Al replacing Ni at the (111) twin boundary in NiSi with the MnP structure (solute coverage of one atom per 1.14 nm²) was studied in DFT-PBEsol (remark: not checked against measurements), where its impurity segregation energy at the most favourable site with respect to a substitutional lattice site in bulk NiSi (negative = exothermic) equals -1.40 eV.

Within rev-vdW-DF2, substitutional Al on an Ni site at the coincidence interface between Pnma NiSi(010) and bilayer graphene (a single solute atom per 1.13 nm², 4:21 in-plane cell ratio, misoriented by 12.6°, graphene strained 2.4%/1%) (remark: not checked against measurements; an idealized interface, with no sites tried inside the graphene) is found to have an impurity segregation energy at the most favourable site with respect to a substitutional lattice site in bulk NiSi (negative = exothermic) of -1.98 eV.